orthorhombic Al2O3 (No. 33) (biaxial ε_∥ = +2.4%, (010) plane) was studied in DFT (PBE), where its conduction-band effective mass equals 0.35 mₑ.